First-principles data

DFT-r2SCAN run on orthorhombic palladium monogermanide finished: ρph(300 K) along the best-conducting direction (r2SCAN) = 13.63 μΩ-cm, ratio of the largest to the smallest principal resistivity calculated with r2SCAN = 1.27, electrical resistivity due to phonon scattering at 77 K, calculated with Ziman's formula and the r2SCAN functional = 2.78 μΩ-cm, temperature coefficient of resistivity (TCR) due to electron-phonon scattering at room temperature, calculated with r2SCAN = 0.351 % per K, Drude mean free time of electrons at room temperature from the r2SCAN functional = 12.2 fs, unscreened plasma frequency ωp from the r²SCAN functional = 5.16 eV
DFT-r2SCAN run on calcium thiogallate (P2₁/c, #14) finished: κ-weighted median phonon MFP (r2SCAN, BTE, 300 K) = 27.9 nm, four-phonon contribution to the total scattering rate of heat-carrying phonons at room temperature (BTE, r2SCAN) = 7.3 %
DFT-r2SCAN run on (213̄1) Mg3 O6 Os1 surface (R3̄, #148) finished: surface energy γ = 1.2 J m⁻²
PBEsol, with HSE06's band energies run on As1 Rh1 S1 (P2₁3, #198) finished: acoustic scattering fraction of the p-type resistivity ρac/ρ (nearest 5%) = 5 %, hole momentum relaxation time = 84 fs, hole mobility μh along the most favorable axis, calculated with full matrix elements = 370 cm²/Vs, p-type Seebeck coefficient magnitude predicted by that model for 10¹⁸ carriers/cm³ = 480 uV/K, hole DOS effective mass from the HSE06 band structure = 1.52 m₀, weighted hole mobility μ(m*_DOS/me)^(3/2) = 690 cm²/Vs
DFT-HSE06 run on AgIn3Sb2Te2 (P-4m2) (remark: k-mesh untested) finished: aa component of the lattice thermal conductivity tensor at room temperature (phonon Boltzmann equation, DFT-HSE06) = 3.86 W/m·K, lattice thermal conductivity along the b axis at room temperature from the Boltzmann transport equation with HSE06 = 3.86 W/m·K, component of the lattice thermal conductivity tensor along c at room temperature (DFT-HSE06, BTE) = 2.37 W/m·K, average isotopically pure lattice thermal conductivity at room temperature (BTE, HSE06) = 3.38 W/m·K, HSE06 BTE lattice thermal conductivity κL in the best-conducting direction at room temperature = 3.86 W/m·K
revTPSS run on B4 Cr1 Y1 (Pbam, #55) finished: largest atomic magnetic moment = 1.02 μ_B, volume magnetization μ0M = 0.00 T, spin polarization ratio at the Fermi energy (absolute value) = 0.00 %, energy advantage of parallel spin alignment over the best alternative arrangement = -72 meV per magnetic atom
Boltzmann equation in r²SCAN+U run on SrFe2(SeO3)4 (P2/m) (remark: without scattering by spins) finished: ratio of κph along the most conductive direction to that along the least conductive (300 K, Boltzmann equation, r²SCAN+U) = 1.71, lowest directional κL at room temperature (r²SCAN+U) = 2.60 W/m·K, average lattice thermal conductivity at room temperature from the Boltzmann transport equation with r2SCAN+U = 3.33 W/m·K
DFT-HSE06 run on ScAlCO (R-3m) finished: calculated direct gap Eg^dir = 2.42 eV
DFT-r2SCAN run on La6 O12 U1 (R3̄, #148) finished: magnetization M = 0.0 μ_B/atom
Boltzmann equation in r²SCAN run on ordered CaTe₀.₂₅Se₀.₇₅ (R3m, #160), temperature: 300 finished: Tr(κL)/3 at room temperature from DFT (r2SCAN) and the Boltzmann transport equation = 3.03 W/m·K, smallest principal value of the lattice thermal conductivity tensor at room temperature from the Boltzmann transport equation with r²SCAN = 1.74 W/m·K, r2SCAN Boltzmann-transport lattice thermal conductivity anisotropy (highest/lowest direction) at room temperature = 2.12, mean relative spectral width of the phonon modes at room temperature from Boltzmann transport theory at the r²SCAN level = 1.71 %, fraction of the phonon thermal conductivity carried by interband tunneling at room temperature (r2SCAN BTE) = 2.76 %
DFT-PBEsol run on Pb3GeO5 (P21) finished: volumetric mass density = 8.54 g/cm^3, ΔE vs. competing phases = -2 meV per atom
HSE06 with spin-orbit coupling where it matters, at 300 K run on AgInS2 (Pna21) finished: electron density-of-states effective mass (HSE06) = 0.17 m₀